Calculated properties

ordered Ba₀.₅Sr₀.₅Cr₂O₄ [No. 162] by r2SCAN → net magnetization 0.86 Bohr magnetons per atom
NaHg2GaS4 [I-42m] by PET-MAD-S 1.6 (machine-learned potential) → ΔHf -0.69 eV per atom
CoPtZnO₄ (cobalt platinum zinc oxide) [No. 74] by BEEF-vdW → DOS near EF (about ±0.4 eV) 0.474 states/eV per atom, spin polarisation in the vicinity of the Fermi level -57.77 %, maximum atom-resolved spin moment 2.535 μ_B
TiFe₂Sn intermetallic [No. 123] by rVV10 → Voigt–Reuss–Hill shear modulus 102.2 GPa, Hill-averaged Young's modulus 257.6 GPa, elastic modulus C11 304.8 GPa, elastic modulus C12 110.3 GPa, elastic modulus C13 121.9 GPa, elastic modulus C33 289.3 GPa
HgCd₂SnS₄ (mercury cadmium tin sulfide) [No. 65], fixed HgPb₂SnS₄ cell by r2SCAN → DOS near EF (about ±0.2 eV) 0.180 states/eV per atom
Ni9GaGe2 [I4/mmm], I4/mmm order with 56% unlike pairs by r2SCAN → net magnetization 0.12 Bohr magnetons per atom
BaSi7P10 [P1], +1.6% biaxial strain in the (001) plane by PBEsol → strain energy 4.113 meV/atom, average in-plane stress (tensile positive) 2.060 GPa
In₄Al₂SbAs₅ [No. 156] by r2SCAN → Voigt–Reuss–Hill shear modulus 29.66 GPa, Hill-averaged Young's modulus 76.14 GPa, elastic modulus C11 99.69 GPa, elastic modulus C12 42.20 GPa, elastic modulus C13 30.39 GPa, elastic modulus C33 122.2 GPa
ordered Rb₁.₅K₀.₅MgPb [No. 6] by PET-OMAD-S (machine-learned potential) → ΔHf -0.13 eV per atom
ordered Mg₀.₂₅Hg₀.₇₅Se₀.₇₅Te₀.₂₅ [No. 25] by HSE06 → calculated electronic band gap 0.00 eV
WCr₁₀ intermetallic [No. 12], +1% biaxial strain in (010), no Poisson relaxation by r2SCAN → calculated electronic band gap 0.00 eV
In₄NSb₃ [No. 160] by r2SCAN → average volume per atom 30.0 Å^3/atom